Crystal, Space group, System, Method, "d(Be–O) at the defect (96-atom host supercell, 1 k-point) [angstrom]"
4H-SiC, P63mc, "Be on Si's site next to interstitial O, 4H polytype, charge 0, Cs symmetry", HSE06 at r2SCAN's lattice, 1.496